DFT results

* Zr₂TiN₂ (C2/m, No. 12), (010) surface plane, thickness t = 6.9 Å: r²SCAN+SOC electron work function 3.39 eV
* Fe₄Co₄Pt (Imm2, No. 44): PET-OMat-S (machine-learned potential) (remark: doubtful: the cell and its end members may not have kept one structure) formation energy referenced to the I4/mmm phases of Co₈Pt and Fe₈Pt 16.48 meV/atom
* PbS (P21/m): HSE calculated maximum gap around the Fermi energy 1.399 eV, calculated energy gap between occupied and unoccupied states 1.399 eV; vs measured: PbS (Fm-3m): band gap = 0.4 eV (298 K)
* Y₂ScAu (Imm2, No. 44), (010) surface plane, thickness t = 12.7 Å: r²SCAN electron work function 3.40 eV
* BaCu₂AgIn (I4mm, No. 107): PET-OMat-S (machine-learned potential) (remark: doubtful: the cell and its end members may not have kept one structure) formation energy referenced to the I4mm phases of BaAg₃In and BaCu₃In 3.300 meV/atom
* Zr₄H₃F (I4̄2m, No. 121): GGA-PBEsol E_form -0.86 eV atom⁻¹
* Pd₅Ni (R32, No. 155): GGA-PBEsol mean density of states in a window of roughly ±0.4 eV centred on EF 1.683 states/eV per atom, spin polarisation near the Fermi level -38.82 %, largest on-site spin moment 0.974 μ_B
* HfFeGe (I4/mmm, No. 139): DFT-LDA mean density of states in a window of roughly ±0.2 eV centred on EF 0.792 states/eV per atom, spin polarisation near the Fermi level -28.25 %, largest on-site spin moment 1.332 μ_B
* ScAuZnAl (F4̄3m, No. 216), (110) surface plane, thickness t = 11.4 Å: r²SCAN calculated band-gap energy 0.00 eV
* PdSnSe₄ (P2/m, No. 10), two-dimensional structure, 3-layer-thick film: r²SCAN+rVV10 ionisation energy 5.61 eV
* Mn4FeCo3Al4 (I4mm): MACE-MPA-0 (machine-learned potential) mean atomic volume 11.7 Å³ per atom
* RbKAgP (P2₁/m, No. 11), neutral K-on-Rb antisite defect, 32-atom supercell, referenced to the pure elements: r²SCAN E_f -0.04 eV
* ZrGeO₄ (P4/nbm, No. 125): GGA-PBEsol ε(0) 21.1
* CsHS₂O₇ (P1̄, No. 2), (010) surface plane, thickness t = 7.6 Å: HSE electron affinity 1.83 eV
* Sr₂CaAs₂O₈ (R3̄m, No. 166): GGA-PBEsol directionally averaged hole effective mass (harmonic mean) 2.314 m0, Voigt–Reuss–Hill shear modulus 39.99 GPa, E_Hill 105.1 GPa, c11 142.7 GPa, c12 54.20 GPa, c13 63.42 GPa
* Ga₂Al₃ (R3̄m, No. 166), (101̄1) surface plane, thickness t = 7.5 Å: HISS (remark: doubtful: it includes the strain energy of another functional's geometry) γ_surf 0.75 J/m2